compound	functional	result
Ag(111) on a ferroelectric orthorhombic ZrO2(210) substrate	r2SCAN+rVV10	shortest interatomic distance across the interface 2.38 angstrom; interface dipole Δ 0.468 eV
NdSb(100) on a CaHBr(001) substrate	r2SCAN+rVV10	shortest interatomic distance across the interface 3.57 angstrom; interface dipole Δ 0.274 eV
Pt(111) on a TlBiS2(0001) substrate	r2SCAN+rVV10	shortest interatomic distance across the interface 2.71 angstrom; interface dipole Δ 1.96 eV
Ga(001) on a Bi2GeTe4(0001) substrate	r2SCAN+rVV10	shortest interatomic distance across the interface 2.88 angstrom; interface dipole Δ -0.000517 eV
MnAs(10-10) on a LaOS(110) substrate	r2SCAN+rVV10	shortest interatomic distance across the interface 2.27 angstrom; interface dipole Δ 1.87 eV
I4/mmm Sr4P2O(001) on Fd-3m Si(111), fit 2	r2SCAN+rVV10	shortest interatomic distance across the interface 2.35 angstrom
NiSi2(111) on a RbTmS2(10-14) substrate, coincidence cell 2	r2SCAN+rVV10	shortest interatomic distance across the interface 2.29 angstrom; interface dipole Δ 1.52 eV
P63/mmc Mg(0001) on R-3c Fe2O3(01-12), fit 3	r2SCAN+rVV10	shortest interatomic distance across the interface 1.95 angstrom; interface dipole Δ -0.806 eV
R-3m Y2C(0001) on R-3m KTbS2(0001), fit 2	r2SCAN+rVV10	shortest interatomic distance across the interface 4.31 angstrom; interface dipole Δ 2.02 eV
P-3m1 Ta2C(01-11) on Amm2 BaTiO3(010)	r2SCAN+rVV10	shortest interatomic distance across the interface 2.06 angstrom; interface dipole Δ 0.993 eV
LaSb(100) on a BPO4(100) substrate	r2SCAN+rVV10	shortest interatomic distance across the interface 2.68 angstrom; interface dipole Δ 0.349 eV
Na(111) on a LiNbO2(0001) substrate	r2SCAN+rVV10	shortest interatomic distance across the interface 2.31 angstrom; interface dipole Δ 1.78 eV
Ta(110) on a P2O5(100) substrate	r2SCAN+rVV10	shortest interatomic distance across the interface 2.31 angstrom; interface dipole Δ 0.843 eV
Ti5Si3(10-10) on a MgWO4(110) substrate	r2SCAN+rVV10	shortest interatomic distance across the interface 1.97 angstrom; interface dipole Δ -0.975 eV
I4/mcm CuAl2(101) on Cmce Ba5Sb4(001)	r2SCAN+rVV10	shortest interatomic distance across the interface 2.57 angstrom; interface dipole Δ 2.52 eV
Au(111) on a rhombohedral Ga2O3(0001) substrate	r2SCAN+rVV10	shortest interatomic distance across the interface 2.69 angstrom; interface dipole Δ -0.231 eV
NbGa3(001) on a Be2C(111) substrate	r2SCAN+rVV10	shortest interatomic distance across the interface 2.32 angstrom; interface dipole Δ 1.23 eV
Pm-3m KTaO3(110) on R3c BiAlO3(11-20)	r2SCAN+rVV10	shortest interatomic distance across the interface 1.91 angstrom
Pt3Si(10-1) on a cubic La2O3(110) substrate	r2SCAN+rVV10	shortest interatomic distance across the interface 1.63 angstrom; interface dipole Δ 2.85 eV
P63/mmc Hf(0001) on P-6m2 GaSe(0001)	r2SCAN+rVV10	shortest interatomic distance across the interface 2.57 angstrom; interface dipole Δ -0.497 eV
NbAs2(001) on a LaYO3(100) substrate	r2SCAN+rVV10	shortest interatomic distance across the interface 2.01 angstrom; interface dipole Δ 1.68 eV
Ag(100) on a monoclinic HfO2(11-1) substrate	r2SCAN+rVV10	shortest interatomic distance across the interface 2.20 angstrom; interface dipole Δ 0.373 eV
Fm-3m TaC(100) on P-1 HfZrO4(001) [baddeleyite (001)], fit 2	r2SCAN+rVV10	shortest interatomic distance across the interface 2.02 angstrom; interface dipole Δ -0.907 eV
ScNi2(100) on a Cs2PbCl6(100) substrate	r2SCAN+rVV10	shortest interatomic distance across the interface 2.26 angstrom; interface dipole Δ -0.560 eV